We ran r2SCAN meta-GGA on trigonal In3AlGa2As3Sb3 (P31m) and found that its bulk elastic modulus is 56 GPa.

When orthorhombic Hf2TaTiV4Ge4 (Amm2) is calculated with BEEF-vdW (remark: doubtful: the average over energy may be far from the value at the Fermi level itself, and can even change the other way), the density of states within about 0.4 eV of the Fermi energy is 0.498 states/eV per atom.

We ran r2SCAN meta-GGA on a neutral C vacancy (V_C) in hexagonal Hf4AuC2S (P-6m2) (32-atom cell) and found that its density of states within about 0.4 eV of the Fermi energy is 0.427 states/eV per atom.

We ran DFT (PBEsol) on tetragonal Ra2LaMoO6 (I4/mmm) and found that its density of states within about 0.4 eV of the Fermi energy is 0.385 states/eV per atom.

We ran BEEF-vdW on Mo-site Ag (Ag_Mo) (site 2 of 2) in hexagonal MoN (P6_3/mmc) (1 in 16) and found that its density of states within about 0.4 eV of the Fermi energy is 0.450 states/eV per atom.

When a neutral Sb vacancy (site 6 of 6) in Ga2Al2AsSb3 (Pm) (32-atom cell, from the pure elements) is calculated with r2SCAN meta-GGA, the energy of formation is 3.1 eV.

When a (100)-oriented surface of tetragonal CeTiGe (P4/nmm) (8.0 Å film) is calculated with GAM (remark: doubtful), the E_vac − EF is 2.9 eV.

When a (110)-oriented surface of monoclinic La2YCu3O6 (C2/m) (3.6 Å film) is calculated with r2SCAN meta-GGA, the valence band maximum below the vacuum level is 4.1 eV.

We ran DFT (PBEsol) on a slab cut parallel to the (11-20) plane of Ti2SnN (about 8 Å thick (on the ordered crystal's own axes)) and found that its calculated band gap Eg is 0.0 eV.

When a neutral Au vacancy (V_Au) (site 2 of 5) in tetragonal Au12AgZn3 (P4/mmm) (32-atom cell, from the pure elements) is calculated with r2SCAN+SOC (remark: doubtful: it includes the strain energy of another functional's geometry), the energy of formation is 0.5 eV.

We ran r2SCAN meta-GGA on tetragonal Ca2Mg5As3N2 (I4/mmm) and found that its a is 4.222 Å and its cell parameter along the c axis is 23.56 Å.

When a neutral Nb vacancy (V_Nb) in rhombohedral Nb3N2 (R-3c) (40-atom cell, Nb-rich) is calculated with r2SCAN meta-GGA, the energy of formation is 2.2 eV.